Calculated properties

vdW-DF run on Ca2Au3InGa4 (P-4m2), neutral Ca-on-Au antisite (5-fold site), 30-atom cell finished: density of states N(E) averaged over approximately EF ± 0.4 eV = 0.402 states/eV per atom